First-principles data

Calculations on an ordered monolayer of the phosphonic acid C11H25O3P (R-PO(OH)2 → RPO3H* + H*, R = undecyl, H* on a surface anion) on clean Cu2O(111) (3-molecule cell, 4.84 molecules/nm²) with BEEF-vdW on rev-vdW-DF2 geometries (remark: this kind of calculation missed its lab check; such changes were mostly too negative; a non-stoichiometric surface may be more stable; not every molecule is bonded to the surface; protons moved, so the layer isn't quite the equation's product; includes a rearrangement of the surface) yield a work function shift ΔΦ on coating (vacuum-level step, excluding band bending) of -0.90 eV.
With optB88-vdW on rev-vdW-DF2 geometries, we obtain for an ordered monolayer of the thiol C12H10S (R-SH → RS* + ½ H2, R = biphenyl-4-yl) on bare TiN(100) (3.74 molecules per nm², 1 per cell) (remark: this kind of calculation missed its lab check; such changes were mostly too negative; noisy by about 0.05 eV) a work function change upon coating of 0.86 eV.
With rev-vdW-DF2, we obtain for an ordered monolayer of the carboxylic acid C11H5F17O2 (R-COOH → RCOO* + H*, R = 1H,1H,2H,2H-perfluorodecyl, H* on a surface anion) on bare (-111) surface of the monoclinic polymorph of HfO2 (1-molecule cell, 2.29 molecules/nm²) (remark: this kind of calculation missed its lab check; such changes were mostly too negative) a work function shift ΔΦ on coating (vacuum-level step, excluding band bending) of -1.52 eV.
Calculations on an ordered monolayer of the thiol C11H24OS (R-SH → RS* + ½ H2, R = 11-hydroxyundecyl) on clean Cu(111) single-crystal surface (1-molecule cell, 4.55 molecules/nm²) with r2SCAN+rVV10 on rev-vdW-DF2 geometries (remark: this kind of calculation missed its lab check; without the metal adatoms that real thiolates bind; such changes were mostly too negative) yield a work function change upon coating of -0.83 eV.
With BEEF-vdW on rev-vdW-DF2 geometries, we obtain for an ordered monolayer of the silanetriol C11H26O3Si (O-H* + R-Si(OH)3 → O-Si(OH)2R* + H2O, R = undecyl) on silanol-terminated alpha-quartz SiO2(0001) (9.7 OH nm⁻², all geminal) (1-molecule cell, 4.87 molecules/nm²) (remark: this kind of calculation missed its lab check; such changes were mostly too negative; the silanes aren't cross-linked; includes a rearrangement of the surface) a work function shift ΔΦ on coating (vacuum-level step, excluding band bending) of -1.33 eV.
Calculations on an ordered monolayer of the amine C4H11N (R-NH2 → RNH2*, R = butyl) on bare anatase TiO2(101) (3.45 molecules per nm², 2 per cell) with rev-vdW-DF2 (remark: this kind of calculation missed its lab check; such changes were mostly too negative) yield a work function shift ΔΦ on coating (vacuum-level step, excluding band bending) of -2.17 eV.
Calculations on an ordered monolayer of the alkene C13H24 (Si-H* + R-CH=CH2 → Si-CH2CH2R*, R = undec-10-enyl) on H:Si(100)-(2×1) with one Si–H bond per dimer atom (2-molecule cell, 3.38 molecules/nm²) with BEEF-vdW on rev-vdW-DF2 geometries (remark: this kind of calculation missed its lab check; such changes were mostly too negative) yield a work function shift ΔΦ on coating (vacuum-level step, excluding band bending) of -0.54 eV.
With optB88-vdW on rev-vdW-DF2 geometries, we obtain for an ordered monolayer of the phosphonic acid C4H11O3P (R-PO(OH)2 → RPO3H* + ½ H2, R = butyl) on clean Ag(111) single-crystal surface (2-molecule cell, 3.97 molecules/nm²) (remark: this kind of calculation missed its lab check; such changes were mostly too negative; noisy by about 0.05 eV) a work function change upon coating of -0.57 eV.